DFT results

| compound | space group | system | method | remark | specific surface energy [J/m^2] | expt. |
|---|---|---|---|---|---|---|
| rock salt PbSe(001) surface | - | 9.2 Å film | SCAN | doubtful: it includes the strain energy of another functional's geometry | 0.29 | - |
| ordered Sn₀.₅Si₀.₅O₂(010) surface | Cmmm, orthorhombic | 6.5 Å film | MACE-MPA-0 (machine-learned potential) | - | 0.94 | - |
| ordered In₀.₂Ga₀.₄Al₀.₄As(010) surface | Cm, monoclinic | 4.1 Å film | LDA | - | 0.68 | - |
| NiAs-type CrTe(101̄0) surface | - | 10.5 Å film | r²SCAN | doubtful: it includes the strain energy of another functional's geometry | 0.39 | - |
| ordered In₀.₂Ga₀.₈As(112̄0) surface | R3m, rhombohedral | 4.1 Å film | r²SCAN | doubtful: it includes the strain energy of another functional's geometry | 0.52 | - |
| bcc Fe | Im-3m | (001) surface, 12.6 Å film | PBEsol | - | 3.02 | Fe (Im-3m): mean surface energy = 2.1 J/m² (generally measured just below the melting point) |
| bcc Cr(110) surface | - | 10.1 Å film | MEAM (force field) | - | 2.29 | Cr (bcc, Im-3m): mean surface energy = 2.2 J/m² |
| W₄Re intermetallic | C2/m, monoclinic | (100) slab, 12.9 Å film | PBE | - | 3.51 | - |